## atomic N adsorbed on Si-terminated tetragonal MoSi2(112) precovered with 9.7 N per nm², 1.24 nm² cell
rev-vdW-DF2 results
remark: the surface itself rearranges; the layer rearranges into a lower form than its reference; the layer has a lower arrangement that the search missed; may include a further rebuilding of the surface
d(N_ads–Si_surf), shortest: 1.69 angstrom
d(N_ads–Mo_surf), shortest: 2.29 angstrom